| Crystal | Space group | System | Theory | Remark | Result |
|---|---|---|---|---|---|
| ferroelectric LiTaO3 | R3c | Fe-for-Li substitution, chemical potentials referenced to the elemental phases | rev-vdW-DF2 with HSE06 band edges | not checked against measurements | formation energy for EF in the middle of the band gap 1.93 eV; most stable charge state with the Fermi level at midgap 2 e |
| 4H-SiC | P6_3mc | complex of a Mg-for-Si substitution and a C antisite on the Si site, 4H polytype, charge +1, spin 3/2, on the hexagonal site of Si and the quasi-cubic site of Si, about Cs symmetry, nucleus: Si with 4 C at 1.85 to 1.88 Å, 1.85 Å from the atom with the most spin, mean of 2 alike | hybrid DFT (HSE06) | - | atomic spin population (Voronoi partitioning) 0.019 electrons; integrated s spin density inside the atomic PAW sphere -0.006 electrons; p-projected spin magnetization within the atom's PAW sphere -0.010 electrons; atomic d spin population ρd (PAW sphere) 0.021 electrons |
| O diffusion along the Σ27 (115)[1-10] symmetric tilt grain boundary in fcc Cu | - | - | DFT (PBEsol) | the same calculation in r2SCAN missed its lab check | substitutional O energy relative to the most stable O site there 0.58 eV; energy penalty for interstitial occupancy by O relative to its most stable state there 0.00 eV |
| amorphous In-Ga-Zn oxide (In:Ga:Zn = 1:1:4) | - | metal atom (of those within 4 Å) whose 1s level changes most at interstitial H (charge +1) | r2SCAN ΔSCF | not checked against measurements; a learned potential made the glass; without the cell's charged background, about 0.2 eV higher per unit of positive charge; most sites include a lasting rearrangement of the glass | mean In 3d core-level binding-energy shift over 5 In sites (relative to the In mean in the defect-free film) 0.39 eV; In 3d BE shift vs. the defect-free film's In mean (lowest of 5 In sites) 0.11 eV; In 3d core-level binding energy shift relative to the In average in the defect-free film (maximum over 5 sites where the atom is In) 0.72 eV |